| formula | space group | system | functional | remark | result |
|---|---|---|---|---|---|
| ordered Zr₀.₅Ti₀.₅Mn₂ | F4̄3m, #216 | - | r2SCAN | doubtful | atomic volume 14.0 Å³ per atom |
| ZnSr₂Te₂F₂ | P4̄m2, #115 | - | WC | - | heat of formation -2.28 eV/atom |
| Y2CuAl3 | P3m1 | - | MACE-MPA-0 (machine-learned potential) | - | bulk modulus K 69 GPa |
| RbInSbH | P3m1 | - | SevenNet-0+D3(BJ) (machine-learned potential) | - | isotropic shear modulus μ (Hill approximation) 6.81 GPa; VRH Young's modulus 17.89 GPa; stiffness matrix element C11 32.23 GPa; stiffness matrix element C12 13.13 GPa; stiffness matrix element C13 11.29 GPa; stiffness matrix element C33 16.88 GPa |
| IrTi₃ | Fm3̄m, #225 | - | r2SCAN | doubtful: the cells may be in different spin or electronic states, so their differences needn't come from the stated change | heat of formation -0.56 eV/atom |
| LiPtTi₄ | P4/mmm, #123 | (110) plane strained biaxially by -0.8% | PET-OMat-S (machine-learned potential) | without LO-TO splitting | top zone-centre optical mode 387 cm⁻¹ |
| GaZrSc₂ | Pmmm, #47 | - | PBEsol | - | N(E) within ~0.2 eV of EF 1.268 states/eV per atom; average vF 2.206 10⁵ m/s; isotropic shear modulus μ (Hill approximation) 32.11 GPa; VRH Young's modulus 84.59 GPa; orientationally averaged unscreened plasma frequency 3.397 eV; ⟨ρλ⟩ (orientational average) 13.33 10⁻¹⁶ Ω m² |
| Sr2Pt2Sn | Immm | - | rev-vdW-DF2 | - | heat of formation -0.79 eV/atom |
| CuPN₂ | I4̄2d, #122 | - | PBEsol | without LO-TO splitting | top zone-centre optical mode 980 cm⁻¹ |
| ZnAg₂MgBa | Imm2, #44 | - | PBEsol | without LO-TO splitting | top zone-centre optical mode 211 cm⁻¹ |
| GaNbO4 | P2/c | - | r2SCAN | - | E − E(C2/m) 0.08 meV per atom |
| BaSr2ZrAl2O9 | P-3m1 | - | r2SCAN | - | atomic volume 12.3 Å³ per atom |
| Ir₂EuBaGe₆ | Amm2, #38 | - | r2SCAN+SOC | - | net magnetization 0.67 μB/atom |
| AgAlS₂ (silver aluminum sulfide) | P3m1, #156 | -2.4% biaxial strain parallel to (112̄0), zero out-of-plane strain | PBEsol | - | elastic strain energy 15.56 meV per atom; average of the two in-plane principal stresses (tension taken as positive) -6.095 GPa |
| In₄TaHf | P4/mmm, #123 | +2% biaxial strain parallel to (001), zero out-of-plane strain | WC+SOC | - | N(E) within ~0.2 eV of EF 0.517 states/eV per atom |
| Pt₂ZnBaO₆ | Amm2, #38 | - | LDA | doubtful: it includes the strain energy of another functional's geometry | heat of formation -1.45 eV/atom |
| RbIrSe2 | P-3m1 | - | rSCAN | - | atomic volume 24.4 Å³ per atom |
| Zr₂HfN | C2, #5 | uniaxial strain ε = -1% along [100] | PBEsol | without LO-TO splitting | top zone-centre optical mode 527 cm⁻¹ |
| PtTiS₂Se₂ | P3̄m1, #164 | - | BEEF-vdW | doubtful: it relaxed to a cell whose proportions differ from the given one's by over 8% | N(E) within ~0.2 eV of EF 0.162 states/eV per atom; isotropic shear modulus μ (Hill approximation) 15.91 GPa; VRH Young's modulus 39.11 GPa; stiffness matrix element C11 119.1 GPa; stiffness matrix element C12 29.69 GPa; stiffness matrix element C13 5.95 GPa |
| AlAuS₂ | R3̄m, #166 | - | r2SCAN | - | electron effective mass m* 0.32 m_0 |
| Hf3VP4 | P3m1 | - | PBEsol | without LO-TO splitting | top zone-centre optical mode 411 cm⁻¹ |
| GeC | R-3m | +3% biaxial strain in the (10-10) plane | GFN1-xTB (tight binding) | - | atomic volume 13.5 Å³ per atom |
| RhLiNa₂H₆ | P3̄m1, #164 | (0001) plane strained biaxially by +1.6% | AM05 | - | softest optical mode frequency at q = 0 (negative if unstable) 108.1 cm⁻¹ |
| YGe₃ | Pm3̄m, #221 | - | PBEsol | - | heat of formation -0.47 eV/atom |